compound & space group & case & functional & remark & result \\
\hline
CoNi4Si10 & I4/mmm & +1% biaxial strain in the (001) plane & DFT (LDA) & - & N(E) within ~0.4 eV of E$_F$ 0.252 states/eV per atom \\
molybdenum ditelluride & - & sheet, ε$_{biax}$ = -3% in plane & DFT (PBEsol) & - & N(E) within ~0.2 eV of E$_F$ 0.302 states/eV per atom; total energy per atom referenced to zero strain 28.27 meV atom⁻¹; mean in-plane stress (σ$_{xx}$ + σ$_{yy}$)/2 (negative in compression) -4.272 N/m \\
Cd$_5$ZnS$_6$ (cadmium zinc sulfide) & #156 & -0.5% biaxial strain parallel to (0001) & DFT (PBE) & - & calculated band gap 1.07 eV \\
face-centered tetragonal indium & - & +3% biaxial strain parallel to (001) & PET-OMAD-S (machine-learned potential) & doubtful & total energy per atom referenced to zero strain 0.926 meV atom⁻¹; mean biaxial stress (tension positive) 0.249 GPa \\